Computed values

Calculations on a Ga atom (bonded to 4 O; to 5 O without the defect; 2.85 Å from the defect) at an O vacancy holding two H (charge +2; as one H on metal and a hydroxyl; the missing O was bonded to 2 In and 1 Ga; nearest metals Ga at 1.8 Å, In at 2.3 Å, In at 2.4 Å, Ga at 3.2 Å and In at 3.4 Å) in amorphous InGaZnO4 of low density (5.24 g/cm³) with HSE06 on r2SCAN geometries (remark: such values missed their lab check; a learned potential made the glass) yield a gallium-71 quadrupolar coupling C_Q of 28.3 MHz.